Ga$_2$SiO$_5$ (P$\bar{1}$), temperature: 600
functional: DFT-r2SCAN
lattice thermal conductivity κ$_L$ in the c direction at 600 K from the phonon BTE with the r2SCAN functional: 4.33 W m⁻¹ K⁻¹